{"formula": "amorphous InGaZnO4 with a low mass density of 5.53 g cm⁻³", "case": "In atom (neighbours O at 2.01, 2.11, 2.16, 2.17 and 2.22 Å; nearest metal Ga at 2.93 Å; 5.87 Å from the defect) at an O vacancy holding one H (charge 0; as H on metal; the missing O was bonded to 1 In, 1 Ga and 1 Zn; nearest metals Ga at 1.7 Å, Zn at 2.2 Å, In at 2.3 Å, Ga at 2.8 Å and Ga at 3.3 Å)", "xc": "HSE06 on r2SCAN geometries", "remark": "not checked against measurements; a learned potential made the glass; it may ionize in a larger cell; this method's Ga and In couplings were 30 to 70% too small in two measured radicals; the isotropic part lacks core polarization; this form is never the stable one in HSE06", "isotropic ¹¹⁵In hyperfine coupling [MHz]": 181, "principal ¹¹⁵In hyperfine value (smallest in size) [MHz]": 178, "principal ¹¹⁵In hyperfine value (middle in size) [MHz]": 178, "principal ¹¹⁵In hyperfine value (largest in size) [MHz]": 186}